Mg2PbF6 (space group No. 162), (10-11) face, 10.3 Å slab by DFT-PBEsol => ionisation energy 7.53 eV
CaTiSb2 (space group R3m), Sc substituting for Ca, 1 in 7 by DFT-PBEsol => substitution energy 0.32 eV
Pt2Cu (space group No. 194) by DFT-r2SCAN => theoretical bandgap 0.00 eV
TaWMo2Se8 (space group No. 44), vanadium-for-molybdenum substitution, substituted fraction x = 1/4 by HSE06+D3(BJ) (remark: doubtful: it includes the strain energy of another functional's geometry) => substitution energy 0.15 eV
ordered Hf0.5Zr1.5N2O (space group No. 38) by DFT-HSE06 => ΔEf -2.35 eV/atom
Ti4Ru3Ag (space group No. 69) by PET-OMat-S (machine-learned potential) => G_VRH 68.92 GPa, E_Hill 183.0 GPa, frequency of the highest optical mode at Γ in the computed cell 307.6 1/cm, Hill-averaged Poisson ratio 0.328, isotropic aggregate VP 5.725 km/s, polycrystalline transverse sound velocity 2.897 km/s
ordered ZnGe0.5Si0.5As2 (space group No. 1) by DFT-PBEsol => volume per atom 22.0 Å³ per atom
ThRh2B2C (space group No. 139), (100) face, 7.7 Å slab by DFT-r2SCAN => average nearest-neighbour interatomic distance 1.902 angstrom, height difference between the highest and lowest nuclei in the film 5.785 angstrom, shortest interatomic distance d_min 1.477 angstrom
SrNbIr2Al (space group I-4m2), Zr substituting for Nb, 1 in 5 by DFT-PBEsol => density of electronic states g(E) within roughly 0.4 eV on either side of the Fermi level 0.750 states/eV per atom
YIn6 (space group No. 125) by DFT-PBEsol (remark: without LO-TO splitting) => highest Γ-point phonon frequency 200 1/cm
Sr3Gd4O9 (space group No. 146) by BEEF-vdW => maximum local spin moment 6.765 μB
Mg2Pb5S5Se2 (space group Cm), Te substituting for S (site 5 of 5), 1 in 15 by DFT-HSE06 (remark: doubtful: it includes the strain energy of another functional's geometry) => substitution energy 0.63 eV